{"formula": "HfSi2/Ga2AsP(001)", "xc": "r2SCAN meta-GGA", "interfacial energy γ [J m⁻²]": -0.25}
{"formula": "WSi2 on Si(111), with segregated Ag", "xc": "r2SCAN meta-GGA", "interfacial energy γ [J m⁻²]": 1.77}
{"formula": "Ir2Si/4H-SiC(000-1)", "xc": "r2SCAN meta-GGA", "interfacial energy γ [J m⁻²]": 1.15}
{"formula": "NbAl3 on ZnO(10-10)", "xc": "r2SCAN meta-GGA", "interfacial energy γ [J m⁻²]": -2.27}